First-principles data

compound  space group  theory  density of states within about 0.4 eV of the Fermi level [states/eV per atom]
P2Se4Zr5  C2/m, #12  HSE12s  0.288